DFT results

- uncovered (110) face of molybdenum, surface Mo atom (bonded to 10 Mo, and to C of the adsorbate; level with the adsorbate-free surface's top heavy atom) beside the adsorbed product of the step C5H5* → C5H4* + H* (earlier: Cp is adsorbed alone), coverage 0.89 per nm²: PBEsol ΔSCF on r²SCAN+rVV10 geometries (remark: its lab check passed, but had no case like this; the product may have lower forms) Mo 3d5/2 binding energy (referenced to the Fermi level, calibrated to one measured line) 227.66 eV, XPS chemical shift of Mo 3d5/2 from the substrate component -0.24 eV
- Ru(0001), with a quarter layer of O in hcp hollows (2×2), Mo atom (bonded to 4 N, and to O and Ru of the surface) of intact adsorbed Mo(NMe2)4, coverage 0.99 per nm²: PBEsol ΔSCF on r²SCAN+rVV10 geometries (remark: its lab check passed, but had no case like this; partly dissociated, with a bond stretched by over 18%; its calibration, in a metal, may not carry over; less sure for a transition metal in a compound) Mo 3d5/2 binding energy (referenced to the Fermi level, calibrated to one measured line) 228.88 eV
- bare anatase TiO2(101), Mo atom (in MoO2; bonded to 2 O, and to 2 O of the surface) of the adsorbed product of the step MoO2Cl* → MoO2* + Cl* (earlier: MoO2Cl2 dissociates at its bond to Cl), coverage 0.86 per nm²: r²SCAN ΔSCF on r²SCAN+rVV10 geometries (remark: its lab check passed, but had no case like this; its calibration, in a metal, may not carry over; the product may have lower forms; functionals disagree widely; less sure for a transition metal in a compound) Mo 3d5/2 BE (vs. E<sub>vac</sub> of the adsorbate-free surface, one-point calibration to experiment) 237.53 eV
- uncovered (100) face of copper, Mo atom (in ClMoO2; bonded to 2 O and Cl, and to Cu of the surface) of reacted MoO2Cl2 (split into ClMoO2 (on Cu) and Cl (on Cu)), coverage 0.99 per nm²: r²SCAN ΔSCF on r²SCAN+rVV10 geometries (remark: its lab check passed, but had no case like this; its calibration, in a metal, may not carry over; other products may be lower; less sure for a transition metal in a compound) Mo 3d5/2 binding energy (referenced to the Fermi level, calibrated to one measured line) 229.35 eV
- aminated (001)-oriented monoclinic HfO<sub>2</sub> with surface densities of 3.8 nm⁻² for bridging NH<sub>2</sub> and 3.8 nm⁻² for bridging OH, Mo atom (in ClMoO2; bonded to 2 O and Cl, and to 2 O and N of the surface) of the adsorbed product of the step N-H* + MoO2Cl2 → N-MoO2Cl* + HCl, coverage 0.95 per nm²: HSE06 ΔSCF on r²SCAN+rVV10 geometries (remark: its lab check passed, but had no case like this; the surface is metastable, as it has a lower form; its calibration, in a metal, may not carry over; the product may have lower forms; less sure, as electrons probably drifted into a level that the hole pulls down; functionals disagree widely; less sure for a transition metal in a compound) Mo 3d5/2 BE (vs. E<sub>vac</sub> of the adsorbate-free surface, one-point calibration to experiment) 237.24 eV
- α-cristobalite SiO<sub>2</sub>(101) surface with 4.9 single silanol groups per nm², Mo atom (in C8H20MoN3; bonded to 3 N, and to O of the surface) of the adsorbed product of the step O-Mo(NtBu)2(NMe2)* + NH3 → O-Mo(NtBu)2(NH2)* + HNMe2 (earlier: Mo(NtBu)2(NMe2)2 binds at O-H and loses NMe2 as HNMe2), coverage 0.61 per nm²: r²SCAN ΔSCF on r²SCAN+rVV10 geometries (remark: its lab check passed, but had no case like this; its calibration, in a metal, may not carry over; the product may have lower forms; less sure for a transition metal in a compound) Mo 3d5/2 BE (vs. E<sub>vac</sub> of the adsorbate-free surface, one-point calibration to experiment) 236.52 eV
- a-Si<sub>3</sub>N<sub>4</sub> with 4.3 NH<sub>2</sub>/nm² and 4.3 NH/nm², Mo atom (in C6MoO6; bonded to 6 C) of reacted Mo(CO)6 (turned into C6H2MoNO6 (with NH2 from the slab, on Si)), coverage 0.86 per nm²: HSE06 ΔSCF on r²SCAN+rVV10 geometries (remark: its lab check passed, but had no case like this; one small patch, and a learned potential made the glass; the surface is metastable, as it has a lower form; its calibration, in a metal, may not carry over; other products may be lower; less sure for a transition metal in a compound) Mo 3d5/2 BE (vs. E<sub>vac</sub> of the adsorbate-free surface, one-point calibration to experiment) 232.12 eV
- amorphous Al2O3 between Mo(110) electrodes with 6.2 more O per nm², added Mo atom (bonded to 4 O at 2.03 to 2.17 Å and 2 Mo at 2.52 to 2.97 Å; 1.9 Å into the amorphous Al2O3 from the electrode's outer plane) at Mo on Al's site (1.9 Å into the amorphous Al2O3 from the electrode's outer plane) in a stack: PBEsol ΔSCF on r²SCAN geometries (remark: atoms' shifts narrowly missed their lab check; one small model of the interface; the stack has a lower, rebuilt form; includes a wider rearrangement of the stack; a final state screened by an electron from the metal, up to 1 eV under the poorly screened one) Mo 3d5/2 binding energy relative to the Fermi level, calibrated to one measured line 228.46 eV, Mo 3d binding energy shift with respect to the average peak position within the electrode without the defect 0.34 eV, Mo 3d initial-state shift with respect to the average binding energy in the electrode interior of the defect-free stack 0.55 eV, screening contribution to the Mo 3d binding-energy shift, referenced to the average inside the electrode of the defect-free stack -0.21 eV
- La<sub>2</sub>O<sub>3</sub>(0001) (hexagonal phase, clean surface), Mo atom (in ClMoO2; bonded to 2 O and Cl, and to 2 O of the surface) of the adsorbed product of the step MoO2Cl2 → MoO2Cl* + Cl*, coverage 0.83 per nm²: HSE06 ΔSCF on r²SCAN+rVV10 geometries (remark: its lab check passed, but had no case like this; its calibration, in a metal, may not carry over; the product may have lower forms; a little less sure, as it converged slowly; functionals disagree widely; less sure for a transition metal in a compound) Mo 3d5/2 BE (vs. E<sub>vac</sub> of the adsorbate-free surface, one-point calibration to experiment) 236.98 eV
- RuAl(110) (clean surface), Mo atom (bonded to 6 C, and to 2 Al of the surface) of intact adsorbed Mo(CO)6, coverage 1.00 per nm²: PBEsol ΔSCF on r²SCAN+rVV10 geometries (remark: its lab check passed, but had no case like this; its calibration, in a metal, may not carry over; at best metastable, as a reacted form is lower; less sure for a transition metal in a compound) Mo 3d5/2 binding energy (referenced to the Fermi level, calibrated to one measured line) 227.72 eV
- uncovered (0001) face of cobalt, Mo atom (in Cl3MoO; bonded to O and 3 Cl, and to Co of the surface) of the adsorbed product of the step MoOCl4 → MoOCl3* + Cl*, coverage 1.19 per nm²: RPBE ΔSCF on r²SCAN+rVV10 geometries (remark: its lab check passed, but had no case like this; its calibration, in a metal, may not carry over; the product may have lower forms; about the mean of a spin-split line; less sure for a transition metal in a compound) Mo 3d5/2 binding energy (referenced to the Fermi level, calibrated to one measured line) 228.58 eV